Calculated properties

Task: estimate the PBEsol ΔSCF on r2SCAN+rVV10 geometries result for a surface Ru atom (bonded to 6 Al and 4 Ru, and to Cl of the adsorbate; 0.1 Å above the adsorbate-free surface's top heavy atom; one of 4 alike) beside reacted Cl2 (split into 2 × Cl (on Al and Ru)) on clean (110)-oriented RuAl surface (at a coverage of 1.00/nm²) (remark: its lab check passed, but had no case like this; other products may be lower).
Answer: core-level Ru 3d5/2 binding-energy shift (relative to the substrate's own line) 0.00 eV